{"formula": "TeMoO6", "sg": "P4/mmm", "xc": "PBEsol", "remark": "doubtful: the average over energy may be far from the value at the Fermi level itself, and can even change the other way", "N(E) within ~0.2 eV of EF [states/eV per atom]": 0.140}